At the r²SCAN level, the (211) surface of Ga2SiSe [I-42d] shows a γ_surf of 0.76 J/m^2.